First-principles data

Q: What does DFT (r2SCAN) give for CaPt2Zn5 [Immm, no. 71]?
A: The Pt-site V_zz is 11.0 ×10²¹ V/m² and the EFG asymmetry parameter η at the Pt site is 0.79.

Q: What does DFT (r2SCAN) give for AgBa4Ge [C2/c, no. 15]?
A: The Ag-site V_zz is 10.1 ×10²¹ V/m², the EFG asymmetry parameter η at the Ag site is 0.47, the Ge-site V_zz is 3.00 ×10²¹ V/m², the EFG asymmetry parameter η at the Ge site is 0.48, the Ge quadrupolar coupling constant C_Q (absolute value) is 14.2 MHz and the highest nuclear quadrupole resonance frequency of germanium is 2.33 MHz.

Task: estimate the DFT (r2SCAN) result for AuLaPdSn [P-6m2, no. 187].
Answer: Au-site V_zz -7.85 ×10²¹ V/m² and EFG asymmetry parameter η at the Au site 0.00

Task: estimate the DFT (r2SCAN) result for Ca4PdSn [C2/c].
Answer: Pd-site V_zz -9.35 ×10²¹ V/m², EFG asymmetry parameter η at the Pd site 0.79, Pd quadrupolar coupling constant C_Q (absolute value) 149 MHz, highest nuclear quadrupole resonance frequency of palladium 40.8 MHz, Sn-site V_zz 14.5 ×10²¹ V/m² and EFG asymmetry parameter η at the Sn site 0.01

Task: estimate the DFT (r2SCAN) result for AuGaPd2Sc4 [R-3m, no. 166].
Answer: Au-site V_zz 0.18 ×10²¹ V/m² and EFG asymmetry parameter η at the Au site 0.00

Q: What does DFT (r2SCAN) give for Co3Ir [Cmmm, no. 65]?
A: The Ir-site V_zz is -9.90 ×10²¹ V/m², the EFG asymmetry parameter η at the Ir site is 0.39, the Ir quadrupolar coupling constant C_Q (absolute value) is 195 MHz and the highest nuclear quadrupole resonance frequency of iridium is 100 MHz.

Q: What does DFT (r2SCAN) give for La2Pt3RuSi4 [P-4m2, no. 115]?
A: The Ru-site V_zz is -3.77 ×10²¹ V/m².

Task: estimate the DFT (r2SCAN) result for AlFePt2 [Pmmn, no. 59].
Answer: Pt-site V_zz -10.5 ×10²¹ V/m², EFG asymmetry parameter η at the Pt site 0.18 and EFG asymmetry parameter η at the Fe site 0.27

Q: What does DFT (r2SCAN) give for Ag6AuGa [P4/mmm, no. 123]?
A: The Au-site V_zz is 0.81 ×10²¹ V/m², the EFG asymmetry parameter η at the Au site is 0.00, the Au quadrupolar coupling constant C_Q (absolute value) is 10.7 MHz and the highest nuclear quadrupole resonance frequency of gold is 5.37 MHz.

Q: What does DFT (r2SCAN) give for TiTaFe2Ir2Al2 [P-4m2]?
A: The Ir-site V_zz is 1.63 ×10²¹ V/m² and the EFG asymmetry parameter η at the Ir site is 0.82.

Task: estimate the DFT (r2SCAN) result for In3IrSc3Sn2 [P-62m, no. 189].
Answer: Ir-site V_zz 4.52 ×10²¹ V/m² and EFG asymmetry parameter η at the Ir site 0.00

Task: estimate the DFT (r2SCAN) result for Au2Ga3Mg8 [Cmmm, no. 65].
Answer: Au-site V_zz 6.55 ×10²¹ V/m², EFG asymmetry parameter η at the Au site 0.34, Au quadrupolar coupling constant C_Q (absolute value) 86.7 MHz and highest nuclear quadrupole resonance frequency of gold 44.2 MHz